Simulation summary

| Formula | Theory | Remark | Result |
|---|---|---|---|
| crystal of ZnO with lithium doping of 10^15.3 per cm³, thermally annealed at 950 °C following 1000 °C growth at anion share 0.85 under hydrogen at 10^0 bar | HSE (33% exact exchange) defect energies in mass-action equations | hydrogen from H2 or its compound with the anion, whichever gives it the lower chemical potential | Fermi level at 300 K 0.472 eV; log₁₀ of the solute saturation concentration in cm⁻³ 20.06; supersaturation Δμ -1.11 eV |
| GaN:Mg ([Mg] = 10^15 cm⁻³, growth temperature 750 °C, anion share 1) | Our DFT code (r2SCAN) | - | Fermi level at 300 K 0.298 eV; acceptor ionization energy EA 0.218 eV |
| GeO2:Ga ([Ga] = 10^18 cm⁻³, growth temperature 1100 °C, anion share 0.3) | Our DFT code (r2SCAN) | - | Fermi level at 300 K 0.119 eV; log₁₀ of the solute saturation concentration in cm⁻³ 18.98 |
| ZnO:Ag ([Ag] = 10^15 cm⁻³, growth temperature 800 °C, anion share 1) | Our DFT code (r2SCAN) | - | Fermi level at 300 K 0.397 eV; acceptor ionization energy EA 0.533 eV; log₁₀ of the solute saturation concentration in cm⁻³ 18.21; supersaturation Δμ -0.749 eV |
| GaN, doped with 10^17.3 cm⁻³ Mg and 10^19 cm⁻³ In, grown at 1400 °C with anion share 1 and 10^0 bar of hydrogen, annealed at 850 °C | Our DFT code (r2SCAN) | hydrogen from H2 or its compound with the anion, whichever gives it the lower chemical potential | Fermi level at 300 K 0.199 eV; acceptor ionization energy EA 0.218 eV |
| cubic AlN crystal with 10^15 magnesium atoms per cubic centimeter, grown at 1100 °C and anion share 1 in a hydrogen ambient of 10^−1 bar and subsequently heat-treated at 1100 °C | Our DFT code (r2SCAN) | hydrogen from H2 or its compound with the anion, whichever gives it the lower chemical potential | Fermi level at 300 K 0.342 eV; supersaturation Δμ -1.68 eV |
| crystal of SnO2 grown under hydrogen at 10^−2 bar, anion share 0.9 and a temperature of 800 °C, with indium doping of 10^18 per cm³ | Our DFT code (r2SCAN) | hydrogen from H2 or its compound with the anion, whichever gives it the lower chemical potential | Fermi level at 300 K 0.132 eV; acceptor ionization energy EA 0.147 eV; log₁₀ of the solute saturation concentration in cm⁻³ 18.60; supersaturation Δμ -0.243 eV |
| 45% SnO2-alloyed GeO2 (dopant: Al at 10^16/cm³, T_growth: 700 °C, anion share: 0.3, hydrogen pressure during growth: 10^−4 bar) | VASP (PBEsol) | hydrogen from H2 or its compound with the anion, whichever gives it the lower chemical potential | Fermi level at 300 K 0.959 eV; log₁₀ of the charge carried by compensating defects in e per cm³ 16.89; supersaturation Δμ -0.0922 eV |